1. melt-quenched amorphous InGaZnO4 (quench rate 3 K/ps), Zn atom (bonded to 4 O at 1.98 to 2.10 Å), defect-free quenched configuration #4: r²SCAN with semicore states (remark: such values missed their lab check; a learned potential made the glass) quadrupole coupling C_Q of ⁶⁷Zn -24.5 MHz
2. non-crystalline SiO2 with 4.1 surface OH groups per square nanometer, reaction MoOF4 → MoOF3* + F* at a full inhibitor layer of acetic acid (bound by AcOH + OH* → C2H3O2* + H2O; 3.4 per nm²), supercell area of 1.45 nm²: r²SCAN+rVV10 (remark: one patch of a glass that a learned potential made; the slab has a lower form) Bader charge of the reacting Si atom at the transition state 3.36 e, Bader charge of the reacting O atom at the transition state -1.43 e, Bader charge of the reacting Mo atom at the transition state 2.96 e, Bader charge of the reacting F atom at the transition state -0.83 e
3. Si(100)-(2×1), with one H on each dimer atom, reaction MoOF4 → MoOF3* + F* (opening one of the surface's Si-Si bonds), 1.18 nm² cell: rev-vdW-DF2//r²SCAN+rVV10 (remark: r2SCAN+rVV10 missed its lab check on barriers; a lower path may exist; a spin crossing wasn't calculated; a structure isn't fully relaxed) transition-state energy (relative to the separated reactants) 0.83 eV
4. aminated monoclinic HfO2(001), with 3.8 bridging NH2 and 3.8 bridging OH per nm², etch step *Hf + *OH + HI(g) → *Hf-I + H2O(g) (HI turning OH into H2O), 1.06 nm² cell: transition-state theory on HSE06-D3(BJ)//r²SCAN+rVV10 (remark: not checked against measurements; the products lie above the transition state; the surface is metastable, as it has a lower form) log10 of the rate of crossing the barrier in s⁻¹ (from the gas at 1 Torr, per free site, 600 °C) 4.2, log10 of the rate constant of crossing the barrier in s⁻¹ (from the adsorbed state, 25 °C) 11.3, log10 of the rate constant of crossing the barrier in s⁻¹ (from the adsorbed state, 250 °C) 11.6, log10 of the rate constant of crossing the barrier in s⁻¹ (from the adsorbed state, 600 °C) 11.7